[DFT-r2SCAN] Hf4TiZn5 intermetallic (P4/mmm), (1 1 0) surface plane, 4.6 Å thick film (remark: doubtful: the cell's symmetry or starting geometry may have kept it from a lower structure): E_surf = 1.99 J m-2
[DFT-PBEsol] CaSn2 intermetallic (R-3m), (11-20) surface plane, 6.6 Å thick film: E_surf = 0.79 J m-2
[DFT-HSE06] Ta3Au2 intermetallic (I4/mmm), (0 0 1) surface plane, 22.8 Å thick film (remark: doubtful: it includes the strain energy of another functional's geometry): E_surf = 1.86 J m-2
[DFT-HSE06] AgBaNaSe4Sn(1 0 0) slab (I-4), 7.4 Å thick film: E_surf = 0.20 J m-2
[DFT-HSE06] AlAsGaSb(1 0 0) slab (Pmm2), 6.3 Å thick film: E_surf = 0.69 J m-2
[DFT-PBEsol] NbWMn4 intermetallic (P-3m1), (10-10) surface plane, 12.2 Å thick film (remark: doubtful: the cells may be in different spin or electronic states, so their differences needn't come from the stated change): E_surf = 3.53 J m-2
[DFT (LDA)] Rh3Ni intermetallic (Pmmm), (1 1 0) surface plane, 4.3 Å thick film (remark: doubtful: it includes the strain energy of another functional's geometry): E_surf = 2.71 J m-2
[PET-OMat-S (machine-learned potential)] BaRuCoO5 (C2/c), (010) surface, 9.3 Å film: E_surf = 1.16 J m-2
[MS-PBEl] FLuS(11-20) slab (R-3m), 7.8 Å thick film (remark: doubtful: it includes the strain energy of another functional's geometry): E_surf = 0.66 J m-2
[DFT-HSE06] LaRuIn4 intermetallic (Pmma), (0 0 1) surface plane, 22.2 Å thick film (remark: doubtful: it includes the strain energy of another functional's geometry): E_surf = 1.03 J m-2
[DFT-HSE06] Ni2AuSn4 intermetallic (R-3m), (10-11) surface plane, 10.9 Å thick film (remark: doubtful: it includes the strain energy of another functional's geometry): E_surf = 0.83 J m-2
[DFT-r2SCAN] Ni6SeSnTe(1 0 0) slab (I4mm), 7.4 Å thick film: E_surf = 1.25 J m-2
[HISS] YSeF (P63/mmc), (11-20) surface, 7.9 Å film (remark: doubtful: it includes the strain energy of another functional's geometry): E_surf = 0.69 J m-2
[TPSS] tetragonal BH4Na(1 1 0) slab (P4_2/nmc), 9.0 Å thick film (remark: doubtful: it includes the strain energy of another functional's geometry): E_surf = 0.07 J m-2
[DFT-HSE06] zirconium arsenide (Zr3As2) (Pnma), (0 0 1) surface plane, 10.1 Å thick film (remark: doubtful: it includes the strain energy of another functional's geometry): E_surf = 1.89 J m-2
[DFT-HSE06] trirutile O6Ta2Zn(1 0 0) slab, 7.1 Å thick film: E_surf = 0.97 J m-2
[MACE-MPA-0 (machine-learned potential)] V2Ru intermetallic (Cmcm), (0 0 1) surface plane, 4.2 Å thick film: E_surf = 2.34 J m-2
[BEEF-vdW] Ti8Zn (I4/mmm), (001) surface, 5.9 Å film (remark: doubtful: it includes the strain energy of another functional's geometry): E_surf = 1.78 J m-2
[optPBE-vdW] HgGa4Sb4Te (R3m), (11-20) surface, 8.7 Å film (remark: doubtful: it includes the strain energy of another functional's geometry): E_surf = 0.43 J m-2
[DFT-HSE06] hafnium nickel silicide (HfNi2Si2) (P4/nmm), (1 0 0) surface plane, 7.4 Å thick film (remark: doubtful: it includes the strain energy of another functional's geometry): E_surf = 2.16 J m-2
[EAM (force field)] Co4NiCu2 intermetallic (R3m), (11-20) surface plane, 3.7 Å thick film: E_surf = 2.12 J m-2
[r2SCAN+SOC] Hf3TiPd2 intermetallic (P4mm), (1 1 0) surface plane, 6.8 Å thick film (remark: doubtful: it includes the strain energy of another functional's geometry): E_surf = 2.04 J m-2
[DFT (LDA)] platinum gallium germanide (PtGaGe) (F-43m), (1 1 0) surface plane, 8.4 Å thick film (remark: doubtful: it includes the strain energy of another functional's geometry): E_surf = 1.30 J m-2
[r2SCAN+SOC] TiRhPtZn intermetallic (I-4m2), (1 0 0) surface plane, 4.0 Å thick film: E_surf = 2.18 J m-2
[DFT (LDA)] SrScSn intermetallic (P4/nmm), (1 0 0) surface plane, 7.2 Å thick film (remark: doubtful: it includes the strain energy of another functional's geometry): E_surf = 0.96 J m-2
[DFT-r2SCAN] MgIrZn2 intermetallic (I-4m2), (1 0 0) surface plane, 7.5 Å thick film: E_surf = 1.47 J m-2
[DFT-PBEsol] LaIrGe (P213), (001) surface, 6.5 Å film: E_surf = 1.32 J m-2
[DFT-HSE06] indium aluminum arsenide (In2AlAs3) (C2), (1 0 0) surface plane, 18.9 Å thick film: E_surf = 0.65 J m-2
[WC] AlAsInP(1 0 0) slab (Pmn2_1), 8.2 Å thick film (remark: doubtful: it includes the strain energy of another functional's geometry): E_surf = 0.73 J m-2
[r2SCAN+SOC] Zr3SiN (Cmcm), (100) surface, 3.4 Å film: E_surf = 1.96 J m-2
[r2SCAN+SOC] Ta5Mo3 intermetallic (C2/m), (0 1 0) surface plane, 4.8 Å thick film (remark: doubtful: it includes the strain energy of another functional's geometry): E_surf = 3.26 J m-2
[PET-OMat-S (machine-learned potential)] titanium vanadium nitride (TiVN) (P3m1), (11-20) surface plane, 8.7 Å thick film: E_surf = 2.70 J m-2